Compound & Space group & System & Method & Remark & Result \\
\hline
Sr$_2$GaGeN & P2$_1$/m, monoclinic & - & DFT-r2SCAN & - & computed energy gap 0.2 eV \\
V$_2$Rh$_5$Si & Pbam, orthorhombic & - & DFT-r2SCAN & - & mass per unit volume 10.03 g/cm3; energy relative to competing phases -16 meV/atom; cohesion energy 5.75 eV per atom; D(E$_F$) 0.76 per eV per atom \\
Cu2CoSiO5 & C2/m & - & r²SCAN+U & - & elastic shear modulus 44 GPa; E-modulus 118 GPa \\
olivine dicobalt silicate & - & - & PBEsol+DMFT at 600 K, paramagnetic & - & maximum instantaneous local moment along a single axis (DMFT) 2.91 μ_B; maximum single-axis long-lived local moment of the paramagnetic phase from DMFT 2.89 μ_B; DMFT band gap in the paramagnetic phase 4.18 eV \\
Sr$_2$Nb$_5$O$_9$ & P4/mmm, tetragonal & - & the RPA on formation and cohesion (on r²SCAN's orbitals) & - & RPA cohesive energy 6.47 eV per atom; energy of formation from the elements within the RPA -2.724 eV per atom \\
BaMg2Si2O7 & C2/c & - & DFT-HSE06 & - & computed direct band gap 6.57 eV; computed band-gap energy (incl. SOC) 6.47 eV \\
MoMn2B4 & Immm & (013) surface & DFT-r2SCAN & - & surface formation energy 2.4 J/m^2 \\
ZrSnO4 & P2/c & - & G0W0 with the Bethe-Salpeter equation (from r²SCAN) & estimated for the indirect exciton, with the direct one at 5.25 eV & computed optical band gap (G0W0-BSE) 5.16 eV \\